crystal	symmetry	case	functional	remark	result	experiment
intermetallic VMnFeSn	F-43m, No. 216	-	HISS	-	incompressibility 241 GPa	-
GeHfO3	R3m	-	DFT (r2SCAN)	-	formation enthalpy -2.74 eV/atom	-
AgSnSb (silver tin antimonide)	F-43m, No. 216	-	PBEsol+D3	-	lowest zone-center optical phonon frequency (negative if imaginary) 84.08 cm⁻¹	-
Ba2ZrSnO6	P4/mmm	-	G0W0+BSE	-	refractive index at 589 nm including excitonic effects 2.164	-
gamma-InSe	R3m, No. 160	+1.5% uniaxial strain along [1-100]	rev-vdW-DF2	doubtful: the gap is so narrow that the bands may be crossed or inverted	calculated electronic band gap 0.08 eV	unstrained InSe (rhombohedral, R3m): band gap 1.32 eV (indirect)
Sr2Ca2SbBiO	I4mm, No. 107	-2% uniaxial strain along [001]	rev-vdW-DF2	-	calculated electronic band gap 0.70 eV	-
TiNb3Mo2C3 (titanium niobium molybdenum carbide)	P3m1, No. 156	-	DFT-LDA	-	calculated electronic band gap 0.00 eV	-
CsAlSe2	Ama2	-	hybrid DFT (HSE06)	-	calculated electronic band gap 3.55 eV	-